Formula, Case, Theory, Remark, Result
Mo(N(CH3)2)3N adsorbed on Mo/N-terminated β-Mo2N(001), -, r²SCAN+rVV10//rev-vdW-DF2, the same calculation in rev-vdW-DF2 missed its lab check, formation energy w.r.t. Mo(s) + CH₄(g) + NH₃(g) + H₂(g) 2.94 eV
CCCCC* on Ir(211), -, RPBE//rev-vdW-DF2, the same calculation in rev-vdW-DF2 missed its lab check, ΔE_form (ref. CH₄(g) and H₂(g)) 9.00 eV
Ru(acac)(CO) adsorbed on Al-terminated RuAl(100), acac: acetylacetonate, r²SCAN+rVV10//rev-vdW-DF2, the same calculation in rev-vdW-DF2 missed its lab check, formation energy w.r.t. Ru(s) + CH₄(g) + H₂O(g) + H₂(g) 5.35 eV
ring-C5 adsorbed on Ru(0001), ring-C5: a ring of bare carbon atoms, r²SCAN+rVV10//rev-vdW-DF2, the same calculation in rev-vdW-DF2 missed its lab check, ΔE_form (ref. CH₄(g) and H₂(g)) 9.74 eV